DFT results

* monoclinic Pd2GaSb (space group P21/c), (100) surface plane: the study of adsorption in the RPA (on RPBE's orbitals and structures) energy of CO on one atom less that at its best other site, in the RPA -0.29 eV
* orthorhombic ScZr2N3 (space group Immm), (101) surface plane: the study of adsorption in the RPA (on RPBE's orbitals and structures) energy of CO on one atom less that at its best other site, in the RPA -0.12 eV
* cubic LaRh3 (space group Pm-3m), (111) surface plane, sites: 2: the study of adsorption in the RPA (on RPBE's orbitals and structures) energy of CO on one atom less that at its best other site, in the RPA 0.31 eV
* rhombohedral Pt3Ag2 (space group R-3m), (0001) surface plane: the study of adsorption in the RPA (on RPBE's orbitals and structures) energy of CO on one atom less that at its best other site, in the RPA 0.42 eV, energy of H on one atom less that at its best other site, in the RPA 0.45 eV
* trigonal Mg2Rh3In (space group P-3m1), (11-20) surface plane, sites: 2: the study of adsorption in the RPA (on RPBE's orbitals and structures) energy of CO on one atom less that at its best other site, in the RPA -0.19 eV
* hexagonal Pd2Ge (space group P-62m), (10-11) surface: the study of adsorption in the RPA (on RPBE's orbitals and structures) energy of CO on one atom less that at its best other site, in the RPA -0.04 eV
* orthorhombic NbZn5 (space group Cmmm), (010) surface plane: the study of adsorption in the RPA (on RPBE's orbitals and structures) energy of CO on one atom less that at its best other site, in the RPA -0.13 eV
* TmPt3 (space group Pm-3m), (111) surface, sites: 2: the study of adsorption in the RPA (on RPBE's orbitals and structures) energy of CO on one atom less that at its best other site, in the RPA 0.04 eV
* tetragonal CaNi2As2 (space group I4/mmm), (114) surface plane: the study of adsorption in the RPA (on RPBE's orbitals and structures) energy of CO on one atom less that at its best other site, in the RPA -0.03 eV
* orthorhombic Sm2Ir2Ge (space group Immm), (112) surface plane: the study of adsorption in the RPA (on RPBE's orbitals and structures) energy of CO on one atom less that at its best other site, in the RPA 0.27 eV
* cubic ScNi (space group Pm-3m), (110) surface plane: the study of adsorption in the RPA (on RPBE's orbitals and structures) energy of CO on one atom less that at its best other site, in the RPA 0.44 eV, energy of H on one atom less that at its best other site, in the RPA 0.54 eV
* orthorhombic Ca6Pd5 (space group Immm), (011) surface plane: the study of adsorption in the RPA (on RPBE's orbitals and structures) energy of CO on one atom less that at its best other site, in the RPA 0.07 eV, energy of H on one atom less that at its best other site, in the RPA -0.19 eV
* hexagonal WRu5 (space group P-62m), (11-21) surface plane: the study of adsorption in the RPA (on RPBE's orbitals and structures) energy of CO on one atom less that at its best other site, in the RPA 0.24 eV
* cubic Zr2Ir6B (space group Fm-3m), (111) surface plane, sites: 2: the study of adsorption in the RPA (on RPBE's orbitals and structures) energy of CO on one atom less that at its best other site, in the RPA -0.19 eV
* trigonal Cu3In2 (space group P-3m1), (11-20) surface plane: the study of adsorption in the RPA (on RPBE's orbitals and structures) energy of CO on one atom less that at its best other site, in the RPA -0.04 eV
* tetragonal Pt4Cu3Si (space group I4/mmm), (001) surface plane: the study of adsorption in the RPA (on RPBE's orbitals and structures) energy of CO on one atom less that at its best other site, in the RPA -0.07 eV
* Ru2Pt (space group R-3m), (0001) surface, sites: 2: the study of adsorption in the RPA (on RPBE's orbitals and structures) energy of CO on one atom less that at its best other site, in the RPA -0.28 eV
* tetragonal Sm2Ru5Ga9 (space group I4/mmm), (001) surface plane: the study of adsorption in the RPA (on RPBE's orbitals and structures) energy of CO on one atom less that at its best other site, in the RPA 0.14 eV
* tetragonal CaCo2Si3 (space group I4/mmm), (001) surface plane, sites: 2: the study of adsorption in the RPA (on RPBE's orbitals and structures) energy of CO on one atom less that at its best other site, in the RPA 0.10 eV
* CaPd2Au3 (space group P6/mmm), (0001) surface: the study of adsorption in the RPA (on RPBE's orbitals and structures) energy of CO on one atom less that at its best other site, in the RPA 0.09 eV
* tetragonal Pd2Be (space group I4/mmm), (001) surface plane: the study of adsorption in the RPA (on RPBE's orbitals and structures) energy of CO on one atom less that at its best other site, in the RPA -0.04 eV
* cubic ScIr7 (space group Fm-3m), (111) surface plane: the study of adsorption in the RPA (on RPBE's orbitals and structures) energy of CO on one atom less that at its best other site, in the RPA -0.18 eV
* Pt3Cd (space group Pm-3m), (111) surface: the study of adsorption in the RPA (on RPBE's orbitals and structures) energy of CO on one atom less that at its best other site, in the RPA 0.19 eV, energy of H on one atom less that at its best other site, in the RPA 0.29 eV
* MnP-type nickel monosilicide, (011) surface plane: the study of adsorption in the RPA (on RPBE's orbitals and structures) energy of CO on one atom less that at its best other site, in the RPA -0.34 eV, energy of H on one atom less that at its best other site, in the RPA -0.67 eV
* trigonal V4Al2CN (space group P-3m1), (0001) surface plane: the study of adsorption in the RPA (on RPBE's orbitals and structures) energy of CO on one atom less that at its best other site, in the RPA 0.54 eV
* tetragonal ScRu4Sn3 (space group I4/mmm), (001) surface plane: the study of adsorption in the RPA (on RPBE's orbitals and structures) energy of CO on one atom less that at its best other site, in the RPA -0.24 eV
* rock-salt zirconium(III) nitride (space group Fm-3m), (100) surface plane, sites: 2: the study of adsorption in the RPA (on RPBE's orbitals and structures) energy of CO on one atom less that at its best other site, in the RPA -0.08 eV
* Ti2ZnGa3 (space group Cmmm), (131) surface: the study of adsorption in the RPA (on RPBE's orbitals and structures) energy of CO on one atom less that at its best other site, in the RPA 0.35 eV
* orthorhombic MoIr5 (space group Cmmm), (131) surface plane: the study of adsorption in the RPA (on RPBE's orbitals and structures) energy of CO on one atom less that at its best other site, in the RPA -0.42 eV
* cubic HfMoZn4 (space group F-43m), (110) surface plane, sites: 2: the study of adsorption in the RPA (on RPBE's orbitals and structures) energy of CO on one atom less that at its best other site, in the RPA 0.57 eV
* hexagonal HfReSi (space group P-62m), (10-10) surface plane: the study of adsorption in the RPA (on RPBE's orbitals and structures) energy of CO on one atom less that at its best other site, in the RPA 0.11 eV
* hexagonal Nb4GaC3 (space group P63/mmc), (0001) surface plane: the study of adsorption in the RPA (on RPBE's orbitals and structures) energy of CO on one atom less that at its best other site, in the RPA 0.36 eV